First-principles data

1. SiC in F-43m, No. 216, Ge_Si at the Si core of the Lomer edge dislocation, Burgers vector 1/2⟨110⟩, line along ⟨110⟩, glide plane (001), core structure: 5/7 ring, one defect per 12.3 Å of line: HSE06 on r2SCAN geometries (remark: the same calculation in r2SCAN missed its lab check in Si; the crystal between the cell's cores is strongly sheared) binding energy to the dislocation in charge state 0 (positive = attractive) 0.44 eV